Task: estimate the r²SCAN with HSE06 band edges result for the W_Nb defect in KNaLaNbO5 [P4/nmm, #129].
Answer: trap level Et − Ev (+/0) 4.23 eV, trap depth Ec − Et (+/0) 0.84 eV, trap level Et − Ev (0/-) 4.96 eV and trap depth Ec − Et (0/-) 0.11 eV

Q: What does PBE0 give for the N_O–F_O pair in rhombohedral lanthanum aluminate [R-3c, #167]?
A: The trap level Et − Ev (5+/4+) is 1.06 eV and the trap level Et − Ev (+/0) is 2.27 eV.

Task: estimate the DD-RSH-CAM result for Cr on Cu's site in La3CuSiSe7 [P63].
Answer: trap level Et − Ev (2+/+) 0.72 eV and trap level Et − Ev (+/0) 1.91 eV

Task: estimate the hybrid DFT (HSE06) result for the Sb_Ga defect in Ga2AlSb3 [I-4m2, #119].
Answer: trap level Et − Ev (2+/+) 0.43 eV, trap depth Ec − Et (2+/+) 0.75 eV, trap level Et − Ev (+/0) 0.86 eV and trap depth Ec − Et (+/0) 0.32 eV

Task: estimate the hybrid DFT (HSE06) result for interstitial Mg in bridgmanite (MgSiO3) [Pnma] (remark: further charges may be stable).
Answer: trap level Et − Ev (2+/0) 4.43 eV and trap depth Ec − Et (2+/0) 3.50 eV

Task: estimate the hybrid DFT (HSE06) result for the Fe_Ge defect in Be2GeSiAs4 [I-4, #82].
Answer: trap level Et − Ev (-/2-) 1.05 eV and trap depth Ec − Et (-/2-) 0.21 eV

Q: What does DFT (r2SCAN) give for the As_C–As_C pair in diamond (carbon)?
A: The trap level Et − Ev (2+/+) is 2.88 eV.

Q: What does hybrid DFT (HSE06) give for Mo on As's site in SrAs2O6 [P-31m]?
A: The trap level Et − Ev (0/-) is 4.59 eV and the trap depth Ec − Et (0/-) is 1.00 eV.

Q: What does hybrid DFT (HSE06) give for the S_P defect in Cu4SiP8 [I41/a, #88] (Wyckoff position 16f (0.09, 0.14, 0.37))?
A: The trap level Et − Ev (+/0) is 1.30 eV, the trap depth Ec − Et (+/0) is 0.62 eV, the trap level Et − Ev (0/-) is 1.37 eV and the trap depth Ec − Et (0/-) is 0.55 eV.

Task: estimate the hybrid DFT (HSE06) result for N on Si's site in SrMgSi [Pnma].
Answer: trap level Et − Ev (+/0) 0.23 eV and trap depth Ec − Et (+/0) 0.12 eV

Task: estimate the hybrid DFT (HSE06) result for interstitial Sb in Sb2TeSe2 [R3m].
Answer: trap level Et − Ev (3+/+) 0.53 eV and trap depth Ec − Et (3+/+) 0.11 eV

Q: What does DD-RSH-CAM give for the V_As defect in CdInAsS [R3m, #160]?
A: The trap level Et − Ev (3+/+) is 0.14 eV and the trap depth Ec − Et (3+/+) is 0.95 eV.

Q: What does r²SCAN+rVV10 with HSE06 band edges give for the Al_i defect in CuAu-ordered InAlAs2 [P-4m2, #115] (remark: further charges may be stable)?
A: The trap level Et − Ev (2+/+) is 0.77 eV and the trap depth Ec − Et (2+/+) is 0.76 eV.

Task: estimate the DD-RSH-CAM result for the Fe_Nb defect in CuNb3O8 [P21/c, #14] (atomic position 4e: 0.25, 0.75, 0.42) (remark: further charges may be stable).
Answer: trap level Et − Ev (-/2-) 2.16 eV, trap depth Ec − Et (-/2-) 0.38 eV, trap level Et − Ev (2-/3-) 2.35 eV and trap depth Ec − Et (2-/3-) 0.19 eV

Task: estimate the r²SCAN with HSE06 band edges result for the O_i defect in WMoO6 [Amm2, #38].
Answer: trap level Et − Ev (4+/3+) 0.30 eV

Task: estimate the hybrid DFT (HSE06) result for the As_S defect in IrSbS [Pbca, #61].
Answer: trap level Et − Ev (+/0) 0.45 eV, trap depth Ec − Et (+/0) 1.63 eV, trap level Et − Ev (0/-) 0.48 eV and trap depth Ec − Et (0/-) 1.61 eV

Q: What does r²SCAN+rVV10 with HSE06 band edges give for the Gd_Cd defect in Cu2CdSiTe2Se2 [Fmm2, #42] (remark: 4f levels left out)?
A: The trap level Et − Ev (+/0) is 1.17 eV and the trap depth Ec − Et (+/0) is 0.01 eV.

Q: What does hybrid DFT (HSE06) give for the V_O defect in CaPt3O6 [Cmmm, #65] (lattice site 8p, (x, y, z) = (0.21, 0.37, 0))?
A: The trap level Et − Ev (0/-) is 0.33 eV and the trap depth Ec − Et (0/-) is 0.78 eV.

Q: What does r²SCAN with HSE06 band edges give for substitutional boron on the zinc site in ZnO (remark: further charges may be stable)?
A: The trap level Et − Ev (+/0) is 2.49 eV.

Q: What does hybrid DFT (HSE06) give for the Ni_Cd defect in B1 cadmium sulfide?
A: The trap level Et − Ev (+/0) is 0.27 eV and the trap depth Ec − Et (+/0) is 0.97 eV.

Q: What does hybrid DFT (HSE06) give for the N_Se defect in antifluorite sodium selenide [Fm-3m, #225]?
A: The trap level Et − Ev (3+/2+) is 0.09 eV and the trap depth Ec − Et (3+/2+) is 2.95 eV.

Task: estimate the DD-RSH-CAM result for As vacancy in MgHgSn2As4 [I-4].
Answer: trap level Et − Ev (+/0) 0.32 eV and trap depth Ec − Et (+/0) 0.18 eV

Q: What does hybrid DFT (HSE06) give for the Bi_i defect in orthorhombic BiSbSe3 [Pnma, #62]?
A: The trap level Et − Ev (3+/+) is 0.81 eV and the trap depth Ec − Et (3+/+) is 0.53 eV.

Task: estimate the DD-RSH-CAM result for the In_Sn defect in PbSnTe2 [R3m, #160].
Answer: trap level Et − Ev (+/-) 0.23 eV and trap depth Ec − Et (+/-) 0.20 eV